Calculated properties

We ran LDA on ordered PtGe0.5Si0.5 (P21/m, no. 11) and found that its computed VBM–CBM gap is 0.00 eV.